DFT results

compound, symmetry, system, method, remark, result, experiment
rhombohedral CdSnS₂, "R3m, no. 160", +1.5% axial strain in the [11̄00] direction, PBE+D3(BJ), -, lowest optical phonon frequency at Γ (imaginary shown as negative) 34.95 cm^-1, -
H2CdO2, -, "sheet, +2% biaxial strain in its plane", PBEsol, -, lowest optical phonon frequency at Γ (imaginary shown as negative) 212.4 cm^-1, -
monoclinic PdCo₃Ge₂Si₂, "Pm, no. 6", -, SevenNet-l3i5 (machine-learned potential), doubtful: it relaxed to a cell whose proportions differ from the given one's by over 8%, lowest optical phonon frequency at Γ (imaginary shown as negative) 77.14 cm^-1, -
MoW, P4/mmm, -, PET-OMat-S (machine-learned potential), -, lowest optical phonon frequency at Γ (imaginary shown as negative) 74.05 cm^-1, -
tetragonal AgIn, "P4/mmm, no. 123", "biaxial ε∥ = +0.5%, (100) plane", PBEsol, -, lowest optical phonon frequency at Γ (imaginary shown as negative) 75.65 cm^-1, -
Al4P3Sb, R3m, -, PET-OMAD-S (machine-learned potential), -, lowest optical phonon frequency at Γ (imaginary shown as negative) 51.68 cm^-1, -
WS₂, -, two-dimensional (2D) nanosheet, LDA, -, lowest optical phonon frequency at Γ (imaginary shown as negative) 298.8 cm^-1, -
rhombohedral GaAlAsSb, "R3m, no. 160", -, PET-OMat-S (machine-learned potential), -, lowest optical phonon frequency at Γ (imaginary shown as negative) 56.42 cm^-1, -
orthorhombic ZrTiO₄, "Pnc2, no. 30", -, PBEsol, -, "lowest optical phonon frequency at Γ (imaginary shown as negative) 101.9 cm^-1; orientationally averaged electronic relative permittivity εr,∞ 6.059; direction-averaged n(0) 2.462", "ZrTiO4 (Pbcn): refractive index 2.2 (film, at 500 nm)"
collapsed tetragonal CaFe₂As₂, "I4/mmm, no. 139", "biaxial ε∥ = -2.4%, (110) plane", PBEsol, -, lowest optical phonon frequency at Γ (imaginary shown as negative) 159.2 cm^-1, -
rhombohedral AgF₂H, "R3̄m, no. 166", -, SevenNet-l3i5 (machine-learned potential), -, lowest optical phonon frequency at Γ (imaginary shown as negative) 78.70 cm^-1, -
trigonal PtNiAl₃, "P3m1, no. 156", -, MACE-MPA-0 (machine-learned potential), -, lowest optical phonon frequency at Γ (imaginary shown as negative) 131.2 cm^-1, -